Computed values

[r2SCAN with HSE06 band edges] Ba2YTaO6 (I4/m), Ba vacancy (remark: further charges may be stable): ZPL (e⁻ capture at q = -1) = 4.15 eV, d_FC (electron capture, initial charge state -1) = 1.23 eV, average phonon energy for electron capture in charge state -1 = 52 meV, lower bound on the Huang–Rhys factor S for electron capture in charge state -1 = 23.6, classical barrier for electron capture by multiphonon emission at a center of charge -1 = 1.74 eV, E_em (radiative e⁻ capture, initial charge -1) = 2.93 eV